First-principles data

With r2SCAN+rVV10, we obtain for P-3m1 CaMg2As2(0001) on Pca21 ZrO2(100) a work of separation of 1.27 J m⁻², a minimum interfacial distance of 1.96 Å and an interfacial dipole energy of -0.561 eV. Calculations on cubic GaAs(111)B covered by rhombohedral RbDyS₂(0001) with r2SCAN+rVV10 yield a work of separation of 0.614 J m⁻², a minimum interfacial distance of 2.23 Å and an interfacial dipole energy of -4.95 eV. Calculations on 2L-Nb₃SBr₇ with r2SCAN+rVV10 yield a work of separation of 0.255 J m⁻², an interlayer sliding stiffness of 13.8 GPa/nm and a vdW gap between facing atomic planes of 2.94 Å. Calculations on cubic Al(100) covered by tetragonal CrO₂(100) with r2SCAN+rVV10 yield a work of separation of 3.94 J m⁻², a minimum interfacial distance of 1.72 Å and a contact potential difference Φ(CrO₂) − Φ(Al) of 2.07 eV. With r2SCAN+rVV10, we obtain for monoclinic Ca₃V₂O₈(201) covered by tetragonal CuInS₂(103) a work of separation of 1.11 J m⁻², a minimum interfacial distance of 2.17 Å and an interfacial dipole energy of 1.30 eV. Calculations on cubic CeO₂(111) covered by orthorhombic Pd₃Te₂(110) with r2SCAN+rVV10 (remark: this method failed a lab check: work of separation) yield a work of separation of 0.799 J m⁻². Calculations on Fm-3m VN(100) on I4/mcm Ta2B(001) with r2SCAN+rVV10 yield a work of separation of 4.17 J m⁻², a minimum interfacial distance of 2.10 Å and a contact potential difference Φ(VN) − Φ(Ta₂B) of -1.23 eV. Calculations on cubic Cu(111) covered by cubic PtSn₂(111) with r2SCAN+rVV10 yield a work of separation of 1.86 J m⁻², a minimum interfacial distance of 2.46 Å and a contact potential difference Φ(PtSn₂) − Φ(Cu) of -0.613 eV. Calculations on cubic SrTiO₃(110) covered by tetragonal Bi₂O₂Se(103) with r2SCAN+rVV10 yield a work of separation of 1.24 J m⁻², a minimum interfacial distance of 1.87 Å and an interfacial dipole energy of 0.0150 eV. With r2SCAN+rVV10, we obtain for cubic InP(111)B covered by trigonal Ge₂Sb₂Te₅(0001) a work of separation of 0.436 J m⁻², a minimum interfacial distance of 3.15 Å and an interfacial dipole energy of -0.442 eV. Calculations on cubic Mg₂GeO₄(110) covered by cubic Ag(110), lattice match 2 with r2SCAN+rVV10 (remark: this method failed a lab check: work of separation) yield a work of separation of 1.47 J m⁻². With r2SCAN+rVV10, we obtain for W(110) [Im3̄m] covered by hexagonal CoSn(0001) a work of separation of 5.12 J m⁻², a minimum interfacial distance of 2.33 Å and a contact potential difference Φ(CoSn) − Φ(W) of -0.258 eV. With r2SCAN+rVV10, we obtain for monoclinic V₂O₅(001) covered by hexagonal MoTe₂(0001) a work of separation of 0.347 J m⁻², a minimum interfacial distance of 3.20 Å and an interfacial dipole energy of -2.46 eV. Calculations on hexagonal AlN(0001)A covered by hexagonal WS₂(0001) with r2SCAN+rVV10 yield a work of separation of 0.725 J m⁻², a minimum interfacial distance of 2.58 Å and an interfacial dipole energy of 0.269 eV. With r2SCAN+rVV10, we obtain for cubic CaS(100) covered by tetragonal TaMoN(001) (remark: this method failed a lab check: work of separation) a work of separation of 0.662 J m⁻². Calculations on tetragonal Hf₅Te₄(110) covered by cubic YMg(100) with r2SCAN+rVV10 yield a work of separation of 1.60 J m⁻², a minimum interfacial distance of 2.96 Å and a contact potential difference Φ(YMg) − Φ(Hf₅Te₄) of -0.485 eV. With r2SCAN+rVV10, we obtain for cubic Au(100) covered by tetragonal Sr₂Nb₅O₉(001), lattice match 2 a work of separation of 1.52 J m⁻², a minimum interfacial distance of 3.02 Å and a contact potential difference Φ(Sr₂Nb₅O₉) − Φ(Au) of -3.34 eV. With r2SCAN+rVV10, we obtain for R-3m BaTiF6(01-12) on P42/mcm AgTaF6(110) a work of separation of 0.717 J m⁻², a minimum interfacial distance of 2.31 Å and an interfacial dipole energy of -0.366 eV. Calculations on tetragonal BaSe₃(101) covered by rhombohedral GaGeTe(0001), lattice match 2 with r2SCAN+rVV10 yield a work of separation of 0.291 J m⁻², a minimum interfacial distance of 3.31 Å and an interfacial dipole energy of 0.132 eV. Calculations on rhombohedral Y₆WO₁₂(101̄1) covered by cubic Ag(111) with r2SCAN+rVV10 (remark: this method failed a lab check: work of separation) yield a work of separation of 1.05 J m⁻². With r2SCAN+rVV10, we obtain for P63mc CdBr2(0001) [4H polytype] on F-43m AlP(111)A a work of separation of 0.299 J m⁻², a minimum interfacial distance of 3.08 Å and an interfacial dipole energy of -0.713 eV. With r2SCAN+rVV10, we obtain for Tl(0001) on Mo-ended MoC(0001) (tungsten carbide structure) a work of separation of 2.11 J m⁻², a work of adhesion W_ad (at most 2γ_metal) of 0.938 J m⁻², a Young contact angle θ_Y of 0 deg and an equilibrium interfacial distance d_0 of 2.51 Å. Calculations on orthorhombic ZrSi₂(001) covered by orthorhombic Pd₃B(001) with r2SCAN+rVV10 yield a work of separation of 3.30 J m⁻², a minimum interfacial distance of 2.13 Å and a contact potential difference Φ(Pd₃B) − Φ(ZrSi₂) of 0.565 eV. With r2SCAN+rVV10, we obtain for Cmcm SnSe(010) on P63mc CdSe(10-10) a work of separation of 0.348 J m⁻², a minimum interfacial distance of 2.99 Å and an interfacial dipole energy of -0.502 eV. With r2SCAN+rVV10, we obtain for cubic HfIr₃(111) covered by trigonal TiTe₂(0001) a work of separation of 1.68 J m⁻², a minimum interfacial distance of 2.63 Å and a contact potential difference Φ(TiTe₂) − Φ(HfIr₃) of -0.0703 eV. With r2SCAN+rVV10, we obtain for Pm-3m PdCu3(100) on R-3c Al2O3(11-23) (remark: this method failed a lab check: work of separation) a work of separation of 1.66 J m⁻². With r2SCAN+rVV10, we obtain for Imm2 Cu2SnTe3(010) on R-3m CaCN2(01-12) (remark: this method failed a lab check: work of separation) a work of separation of 0.328 J m⁻². With r2SCAN+rVV10, we obtain for Pmc21 AlInN2(110) [wurtzite (10-10)] on Cmcm InPO4(010) a work of separation of 2.40 J m⁻², a minimum interfacial distance of 1.76 Å and an interfacial dipole energy of -3.49 eV. With r2SCAN+rVV10, we obtain for orthorhombic CaH₂(001) covered by monoclinic Y₂SiO₅(101̄) a work of separation of 1.43 J m⁻², a minimum interfacial distance of 2.19 Å and an interfacial dipole energy of 0.505 eV. With r2SCAN+rVV10, we obtain for orthorhombic Ag₂BaSnSe₄(010) covered by cubic ZnSe(111)B, lattice match 2 a work of separation of 0.416 J m⁻², a minimum interfacial distance of 2.37 Å and an interfacial dipole energy of 0.887 eV. Calculations on tetragonal HgCdTe₂(001) [zincblende (100)] covered by cubic Ag(100) with r2SCAN+rVV10 (remark: this method failed a lab check: work of separation) yield a work of separation of 0.843 J m⁻². With r2SCAN+rVV10, we obtain for Fm-3m Ag(111) on P212121 ZnO2H2(001) (remark: this method failed a lab check: work of separation) a work of separation of 0.803 J m⁻².